The point defect $\mathrm{Al_{i}}$ in 2H-tungsten(IV) sulfide was studied in HSE06 + a hydrogenic model with r2SCAN's band mass (remark: a lower state may be missing; this method missed its lab check), where its (+/0) thermodynamic transition level above the valence band edge equals 1.51 eV and its (+/0) thermodynamic transition level below the conduction band edge equals 0.08 eV.

Within DFT-HSE06, a nearest-neighbor $\mathrm{Sb_{Ge}}$–$\mathrm{v_{Ge}}$ pair in α-germanium (total spin moment of 1 μB in the 0 charge state and 2 μB in the -1 charge state) (remark: the spin is unsure; depends on the cell's size) is found to have a (0/−) thermodynamic transition level above the valence band edge of 0.18 eV and a (0/−) thermodynamic transition level below the conduction band edge of 0.61 eV.